Q: What does DFT (r2SCAN) give for ordered Si0.5Ge0.5 (space group P3m1, No. 156) (+2% equibiaxial strain in (10-10))?
A: The reciprocal of the direction-averaged inverse hole effective mass is 0.126 mₑ, the E_strained − E_unstrained is 9.986 meV per atom and the direction-averaged in-plane stress σip (positive for tension) is 3.627 GPa.

Q: What does DFT-PBEsol give for ordered Sr0.5Ca0.5Pd2As2 (space group C2/m, No. 12) (at the lattice parameters of SrCaNi4As4)?
A: The nearest-neighbor distance averaged over all atoms is 2.521 Å and the average nearest-neighbor distance at the 4-coordinate Pd site is 2.432 Å.

Q: What does DFT (LDA) give for ordered CdSe0.2Te0.8 (space group Imm2, No. 44)?
A: The reciprocal of the direction-averaged inverse hole effective mass is 0.142 mₑ.

Q: What does SevenNet-0 (machine-learned potential) give for NbFe6Si6 (space group P6/mmm, No. 191)?
A: The G_VRH is 55.89 GPa, the Young's modulus (Voigt–Reuss–Hill average) is 153.3 GPa, the stiffness matrix element C11 is 287.8 GPa, the stiffness matrix element C12 is 168.6 GPa, the stiffness matrix element C13 is 128.2 GPa and the stiffness matrix element C33 is 366.2 GPa.

Task: estimate the DFT-PBE result for ordered In0.25Ga0.25Al0.5Sb (space group P-4m2, No. 115).
Answer: B0 45 GPa

Q: What does CHGNet 0.3.0 (machine-learned potential) give for BaMn2As2 (space group I4/mmm, No. 139) (+1% biaxial (001) strain at constant perpendicular cell length)?
A: The E_strained − E_unstrained is 1.175 meV per atom and the direction-averaged in-plane stress σip (positive for tension) is 0.779 GPa.

Task: estimate the HSE06@PBE result for PbSiCl6 (space group C2, No. 5) (uniaxial strain ∥ [100]: +2.4%).
Answer: calculated lowest direct band-gap energy E_dir 4.804 eV

Task: estimate the hybrid DFT (HSE06) result for Pb4S3Se (space group R-3m).
Answer: calculated E_gap 0.68 eV